1. beta-Ga2O3 in C2/m, calcium-vacancy pair (Ca_Ga–V_Ga), 4-fold O-coordinated Ga site (mean distance 1.84 Å) and 4-fold O-coordinated Ga site (mean distance 1.84 Å), total magnetic moment 3 μB for q = +3 and 4 μB for q = +2: DD-r2SCAN (remark: it has rearranged away from the named sites; the same atoms are lower as another defect; the spin is unsure; one charge is never the lowest (negative U); one vibration describes it poorly; from an extrapolated curve; such values missed their lab check) Huang Rhys factor (charge +3, from the geometry of charge +2) 25, Huang Rhys factor (charge +2, from the geometry of charge +3) 150
2. clean Ir(111) surface, band of the scissor of CH2 bonded to C and Ir (mixed with the antisymmetric deformation of CH3 bonded to C; one mode per cell) at the reacting site before the step Et* + H* → C2H6 (earlier: C2H6 dissociates at a bond to H), 1.0 nm² surface cell: r2SCAN+rVV10 share of the named motion in the band 73 %
3. non-crystalline Ga-Zn oxide of metal composition Ga:Zn = 1:2, O atom (neighbours Ga at 1.83 Å (which has 4 O), Zn at 1.95 Å (4 O), Zn at 1.96 Å (4 O), Zn at 2.38 Å (4 O); 2.55 Å from the defect) at interstitial H (charge -1; as H on metal; nearest metals Zn at 1.7 Å, Zn at 1.8 Å, Zn at 1.9 Å, Zn at 2.6 Å and Zn at 3.3 Å): LAK ΔSCF on r2SCAN geometries (remark: not checked against measurements; a learned potential made the glass; usually not the lowest form at this charge; without the cell's charged background, about 0.2 eV higher per unit of positive charge) core-level O 1s binding-energy shift (relative to its element's mean in the defect-free film) 0.25 eV
4. MoP in P-6m2, Os impurity, rich limits from the elemental reference phases or the onset of spontaneous vacancy formation, neglecting secondary compound phases: RPBE on r2SCAN geometries (remark: not checked against measurements) equilibrium activation energy of diffusion as an interstitial, from its most stable site (Mo-rich) 6.16 eV, equilibrium activation energy of diffusion as an interstitial, from its most stable site (P-rich) 7.41 eV